Simulation summary

We ran MVS on Pb incorporated on the Mn sublattice in B2 NiMn (1 in 16) and found that its average DOS within approximately ±0.4 eV of the Fermi level is 0.504 states/eV per atom, its spin polarization near EF is -40.16 %, its total magnetic moment per cell is 70.73 μB and its largest single-site spin moment (m_max) is 3.834 μB.
We ran r2SCAN+SOC on a neutral Ge-site vacancy in Zr3CuAl3Ge2 in P-62m (27-atom cell) and found that its average DOS within approximately ±0.4 eV of the Fermi level is 0.497 states/eV per atom.
We ran LDA on Bi incorporated on the Pt sublattice in L10 CoPt in P4/mmm (1 in 16) and found that its average DOS within approximately ±0.4 eV of the Fermi level is 1.313 states/eV per atom, its spin polarization near EF is -54.95 %, its total magnetic moment per cell is 33.44 μB and its largest single-site spin moment (m_max) is 1.793 μB.
We ran PBEsol on a neutral Ta-site vacancy (site 1 of 3) in Ta6MoC7 in C2/m (42-atom cell) and found that its average DOS within approximately ±0.4 eV of the Fermi level is 0.301 states/eV per atom.